PBEsol predicts that a (110)-oriented NbTiO4 surface (I4_1md) (4.7 Å slab) has a work function Φ of 4.22 eV. LDA predicts that VTiO3 (P2_1/m) has an electronic DOS in a window of about ±0.2 eV centered on the Fermi energy of 0.517 states/eV per atom and a largest on-site spin moment of 0.000 Bohr magnetons.